We ran DFT (r2SCAN) on Al$_2$In$_2$P$_2$SbAs (space group Pm, #6) (remark: doubtful: it includes the strain energy of another functional's geometry) and found that its energy of mixing ΔE$_{mix}$ (reference states: InAlPAs and InAlPSb, both in space group R3m) is 8.959 meV per atom.